Computed values

tetragonal ordered Hf0.5Zr0.5Pt6Ag in I4/mmm, No. 139
functional: SCAN+rVV10
remark: doubtful: it includes the strain energy of another functional's geometry
ΔH_mix relative to HfPt6Ag (Cmmm) and ZrPt6Ag (Cmmm): 0.251 meV/atom